Formula; Symmetry; Case; Theory; Remark; Result; experimental value
ordered HfTeSe2.5S1.5; No. 1; -; SCAN; doubtful: it includes the strain energy of another functional's geometry; ΔEf -0.80 eV per atom; -
Sr3CdIn6O12Te; R3m; -; GGA-PBEsol; -; average electron effective mass 0.34 m0; -
TaTi2MoP4; No. 25; -; r²SCAN; -; "density 6.729 g cm⁻³; average distance from each atom to its closest neighbor 2.493 angstrom; unit cell dimension a 3.241 angstrom; unit cell dimension b 3.303 angstrom; c 11.44 angstrom; average distance from the Ti site to its 6 nearest neighbors 2.504 angstrom"; -
MnCu2Al Heusler alloy; No. 225; -; HSE; -; total magnetic moment per atom 1.05 μ_B/atom; saturation moment per atom 1 μB (extrapolated to 0 K)
CuAu-I-type MnPd; -; +3% uniaxial strain along [001], other dimensions held; HSE; -; calculated VBM–CBM gap 0.00 eV; -
KLi6PO6; No. 166; -; GGA-PBEsol; doubtful: two programs disagree under PBEsol; min. optical phonon freq. at Γ (imag. as negative) 128.8 cm⁻¹; -
Zn5CdTe5Se; No. 8; -; r²SCAN; -; "hole effective mass (harmonic mean over directions) 0.287 m0; maximum phonon frequency at Γ (simulation cell) 192.9 cm⁻¹; alloy formation enthalpy from the Cm parent compounds Cd6Te5Se and Zn6Te5Se 12.12 meV per atom"; -
PtNO2F6; Cmmm; at 4.5 GPa; HSE06+D3(BJ); -; V/N 11.6 Å³/atom; -
Mn2NiPt9; No. 164; -; GGA-PBEsol; -; total magnetic moment per atom 0.78 μ_B/atom; -
SnC; P42/mnm; -0.5% uniaxial strain along [001]; r²SCAN; -; V/N 16.8 Å³/atom; -
Ta4CN; C2/m; -; MS-PBEl; -; N(E) within ~0.2 eV of EF 0.373 states/eV per atom; -
AlB2-type TaB2; P6/mmm; -; r²SCAN; -; "unit cell dimension a 3.089 angstrom; c 3.309 angstrom; density 12.30 g cm⁻³; average distance from each atom to its closest neighbor 2.000 angstrom; average distance between Ta and its 12 nearest neighbours 2.433 angstrom"; a = 3.08, c = 3.27 Å (AlB2 type), density 12.54 g/cm³ (hexagonal, theoretical density)
Sr3NiO4; No. 167; -; r²SCAN; -; ΔEf -2.46 eV per atom; -
cesium hexafluorobromate; No. 166; -; HSE06+BSE; -; "electron–hole binding energy of the lowest direct excitonic state 2.963 eV; lowest dipole-allowed exciton energy 3.217 eV"; -
ordered CaLaAl0.5Ga1.5Si2; No. 8; -; r²SCAN; -; V/N 22.3 Å³/atom; -
ZnAt2; No. 164; -; r2SCAN+D3(BJ); without LO-TO splitting; ω_max(Γ) 147 cm⁻¹; -
ordered Hf0.8Zr0.2; No. 87; -; HSE; -; V/N 23.1 Å³/atom; -
Ta5Cr; No. 12; +1% uniaxial strain along [001]; HSE; -; "N(E) within ~0.2 eV of EF 0.835 states/eV per atom; strain energy 0.895 meV per atom; uniaxial stress (tension positive) 1.838 GPa"; -
TaMnRh2; P4/mmm; -; GGA-PBEsol; -; min. optical phonon freq. at Γ (imag. as negative) 144.6 cm⁻¹; -
alpha-germanium telluride; -; -0.5% biaxial strain in the (0001) plane; GGA-PBEsol; -; "strain energy 0.418 meV per atom; avg. in-plane stress (+ = tension) -0.514 GPa"; -
Hf2Mn3Ga; No. 166; -0.5% biaxial strain in the (0001) plane; mBEEF; -; V/N 13.9 Å³/atom; -
In3BN2P2; P3m1; -; MACE-MPA-0 (machine-learned potential); -; ΔEf 0.04 eV per atom; -
RbScGeBr3Cl3; P1; -; r2SCAN+D3(BJ); -; "maximum phonon frequency at Γ (simulation cell) 304.7 cm⁻¹; alloy formation enthalpy from the P312 parent compounds RbScGeCl6 and RbScGeBr6 -2.770 meV per atom"; -
D022 tantalum trialuminide; -; -1.5% biaxial strain in the (100) plane; EAM (force field); without LO-TO splitting; ω_max(Γ) 266 cm⁻¹; -